Calculated properties

DFT-LDA run on IrLu2Rh (Fm-3m) finished: shear modulus = 53 GPa, Young's modulus = 144 GPa
r2SCAN meta-GGA run on HNb2O3Ta (P4/mmm), (100) facet finished: surface energy = 1.61 J/m2
r2SCAN meta-GGA run on Al4Cu3Ga3 (Im-3m), (111) facet finished: work function = 4.25 eV
r²SCAN+U run on MgNiO9P2Ti (Pnma) finished: shear modulus = 39 GPa, Young's modulus = 93 GPa
r2SCAN meta-GGA run on Ag3NaSe8Si2Zn2 (P-4) finished: formation energy = -0.59 eV/atom
r²SCAN, with independent particles run on Mn7Co (Im-3m) finished: film's extinction coefficient k at 193 nm = 1.74, film's refractive index n at 193 nm = 1.05
r2SCAN meta-GGA run on AlMg6Na3O24P6 (R-3c) finished: volume = 9.9 Å³/atom
r²SCAN+rVV10 run on nitrosyl tetrafluoroborate (P2_12_12_1) finished: bulk modulus = 18 GPa
r²SCAN+rVV10 run on Cd3Hg3Sb3Se12SnTl (R3) finished: density = 6.14 g/cm³, energy above competing phases = 26 meV/atom, cohesive energy = 2.70 eV/atom
r2SCAN meta-GGA run on ordered Cd0.25Zn0.75Sb2 (C2) finished: bulk modulus = 42 GPa
r²SCAN+rVV10 run on Li2MgSn2Te4 (R-3m) finished: density = 5.22 g/cm³, energy above competing phases = 60 meV/atom, cohesive energy = 3.13 eV/atom
r²SCAN, from the optical spectrum run on Cs3AuBr (Ama2) finished: plasma energy of the free electrons = 1.32 eV